{"formula": "monoclinic In₄AlAs₅", "sg": "Cm", "case": "neutral vacant In site (Va(In)) (site 1 of 4), calculated in a cell of 30 atoms", "xc": "r2SCAN", "remark": "doubtful: the moment doesn't fit the electron count, so bands are partly filled on this k-mesh", "net magnetic moment of the simulation cell (spin only) [μB]": 1.666, "maximum spin magnetic moment on a single atom [μB]": 0.195}